DFT results

monoclinic NbMoSe4 (Pm) / r2SCAN+rVV10 / volume per atom: 21.3 Å³ per atom
monoclinic Na2LiBiO4 (P2/c) / DFT (r2SCAN) / density ρ: 5.65 g/cc / energy relative to competing phases: 5 meV/atom / cohesive energy: 3.74 eV atom⁻¹